{"compound": "monoclinic TiBa₂O₄", "space_group": "#14", "method": "r²SCAN", "ρ [g/cm^3]": 5.16, "formation energy ΔEcp relative to the most competing phases [meV/atom]": -19, "cohesive energy (E_coh) [eV per atom]": 6.16, "measured": "density 5.3 g/cm³ (pycnometric)"}
{"compound": "LaMg2P2", "space_group": "P-3m1", "method": "GGA-PBEsol", "net magnetization [μ_B/atom]": 0.00}
{"compound": "hexagonal ThY₃", "space_group": "#194", "method": "r²SCAN", "remark": "the magnetic order is undecided", "net magnetization [μ_B/atom]": 0.28}
{"compound": "inverse perovskite AlSc₃C(310) surface", "method": "r²SCAN", "surface energy γ [J m⁻²]": 1.92}
{"compound": "rhombohedral RhPb₄Sb₃O₁₃", "space_group": "#160", "method": "r²SCAN", "ρ [g/cm^3]": 8.60, "formation energy ΔEcp relative to the most competing phases [meV/atom]": -22, "cohesive energy (E_coh) [eV per atom]": 4.36}
{"compound": "triclinic MgMn₂P₂O₈", "space_group": "#2", "method": "r2SCAN+U", "incompressibility [GPa]": 81}
{"compound": "tetragonal Al₅RhPa(103) surface", "space_group": "#123", "method": "r²SCAN", "surface energy γ [J m⁻²]": 1.71}
{"compound": "monoclinic Ag₇Pt₄", "space_group": "#8", "method": "r2SCAN, intrinsic part, bands filled at 300 K", "collinear spin Hall conductivity from r2SCAN with spins parallel to the spin current [ħ/e S/cm]": 376, "σSH (r2SCAN) [ħ/e S/cm]": 804}
{"compound": "monoclinic SnHgCu₂TeSe₃", "space_group": "#8", "method": "r2SCAN+rVV10", "net magnetization [μ_B/atom]": 0.00}
{"compound": "orthorhombic Bi₂Pu", "space_group": "#63", "method": "r2SCAN+rVV10", "enthalpy of formation [eV per atom]": -0.56, "measured": "Bi2Pu (phase not stated): formation enthalpy -126 kJ/mol (298 K)"}
{"compound": "rock-salt TiO", "method": "GGA-PBEsol", "net magnetization [μ_B/atom]": 0.00}
{"compound": "orthorhombic ordered MgTe₀.₇₅S₀.₂₅", "space_group": "#25", "method": "Boltzmann equation in r2SCAN+rVV10", "relative coherence contribution to the lattice thermal conductivity at room temperature (BTE, r2SCAN) [%]": 0.94, "max-to-min anisotropy ratio of the phonon thermal conductivity at room temperature from r²SCAN BTE calculations": 1.37, "smallest eigenvalue of the κL tensor at room temperature (r2SCAN-BTE) [W/m-K]": 6.97, "r2SCAN BTE mode-averaged phonon linewidth normalized by frequency at room temperature [%]": 0.87, "isotropically averaged lattice contribution to the thermal conductivity at room temperature (vdW-corrected r2SCAN) [W/m-K]": 7.91}
{"compound": "monoclinic ordered Hf₀.₅Ti₀.₅O₂", "space_group": "#13", "method": "r2SCAN+U", "cell volume per atom [Å3/atom]": 11.1}
{"compound": "cubic MoTl₂NaF₆", "space_group": "#225", "method": "r2SCAN+U", "ρ [g/cm^3]": 6.67, "formation energy ΔEcp relative to the most competing phases [meV/atom]": -43, "measured": "density 6.45 g/cm³ (elpasolite, powder)"}
{"compound": "Zn2GeS4", "space_group": "I-4", "system": "temperature: 300", "method": "Boltzmann equation in the hybrid HSE06", "HSE06 lattice thermal conductivity κ_lat at room temperature, averaged over x, y and z [W/m-K]": 11.0, "phonon thermal conductivity κph in the direction where it is lowest, from the Boltzmann equation with HSE06 at room temperature [W/m-K]": 10.65, "max-to-min anisotropy ratio of the phonon thermal conductivity at room temperature from HSE06 BTE calculations": 1.05, "average phonon broadening relative to mode frequency at room temperature from the BTE with the HSE06 hybrid functional [%]": 0.97, "wave-like tunneling fraction of κL at room temperature from the Boltzmann transport equation with HSE06 [%]": 0.64}
{"compound": "tetragonal GaBe₂Ti₂", "space_group": "#127", "method": "r²SCAN", "cell volume per atom [Å3/atom]": 12.9}
{"compound": "triclinic Ti₉ScN₉", "space_group": "#2", "method": "r2SCAN, from the optical spectrum", "conduction-electron plasma energy [eV]": 3.21}
{"compound": "orthorhombic AlU(111) surface", "space_group": "#51", "method": "r²SCAN", "E_vac − EF [eV]": 3.73}
{"compound": "PdZnIn", "space_group": "Cmcm", "method": "r2SCAN+rVV10", "net magnetization [μ_B/atom]": 0.00}
{"compound": "cubic TaNaN₂", "space_group": "#227", "method": "r2SCAN+rVV10", "incompressibility [GPa]": 187}
{"compound": "tetragonal CuPd₂V", "space_group": "#139", "method": "r²SCAN", "modulus of elasticity in shear [GPa]": 79, "Young's modulus (Y) [GPa]": 205}
{"compound": "Heusler Fe2TiSn", "space_group": "Fm-3m", "system": "(111) surface", "method": "r²SCAN", "E_vac − EF [eV]": 4.47}
{"compound": "monoclinic VTi₂O₄", "space_group": "#12", "system": "temperature: 300", "method": "HSE", "remark": "without scattering by spins", "maximum directional lattice thermal conductivity κ_lat at room temperature (BTE with HSE06 force constants) [W/m-K]": 21.56, "κL,avg (300 K, isotopically pure, BTE, HSE06) [W/m-K]": 18.36, "lattice thermal conductivity along the a axis at room temperature from the Boltzmann transport equation with HSE06 [W/m-K]": 13.09, "HSE06-BTE κl ∥ b at room temperature [W/m-K]": 19.85, "c-axis lattice thermal conductivity at room temperature from the Boltzmann transport equation with HSE06 [W/m-K]": 21.13}
{"compound": "monoclinic UFeSr₂O₆", "space_group": "#14", "method": "r2SCAN+U", "net magnetization [μ_B/atom]": 0.00}